r2SCAN+rVV10 shifted to the HSE06 gap predicts that rhombohedral Cs3Na3MgBr8 [R-3m, #166] has an E_onset (direct absorption, α = 1/μm) of 5.14 eV, a calculated onset–gap separation (E_onset − E_gap) of 0.03 eV, an E_onset (direct absorption, α = 10/μm) of 6.23 eV, a linear absorption coefficient (direct transitions, 589 nm) of 0.00 per μm and an ideal solar conversion efficiency of a 0.5 micron thick PV cell without phonon-assisted absorption of 0.0 %.